DFT results

Compound & Space group & Theory & Calculated direct gap E$_g$^dir [eV] & Calculated E$_g$ (with SOC) [eV] \\
\hline
Br5 Hg2 Rb1 & P2$_1$/m & r2SCAN+rVV10 & 2.26 & 2.21 \\